When the initial uptake of RuO4 after the inhibitor aniline (100 Pa; a full layer wherever it stays) on clean Ru(0001) vs. amorphous SiO<sub>2</sub> with 4.1 OH/nm² (precursor pressure of 10 Pa) is calculated with transition-state theory on r2SCAN+rVV10 (no better than guessing on published processes) (remark: this method missed its lab check on sticking probabilities; first steps on ideal surfaces, not a film's selectivity; one patch of a glass that a learned potential made; the limits are for a further step that takes 1 s or no time; the slab has a lower form; this approach missed its lab check on selectivity; uptake on Ru(0001) may be too high), the minimum log10 ratio of the uptake rate on Ru(0001) to that on SiO<sub>2</sub> at 150 °C is 11.3, the minimum log10 ratio of the uptake rate on Ru(0001) to that on SiO<sub>2</sub> at 250 °C is 10.0, the minimum log10 ratio of the uptake rate on Ru(0001) to that on SiO<sub>2</sub> at 350 °C is 9.1, the upper limit of log10 of the uptake rate on Ru(0001) over that on SiO<sub>2</sub> at 150 °C is 23.4, the upper limit of log10 of the uptake rate on Ru(0001) over that on SiO<sub>2</sub> at 250 °C is 22.0 and the upper limit of log10 of the uptake rate on Ru(0001) over that on SiO<sub>2</sub> at 350 °C is 21.1.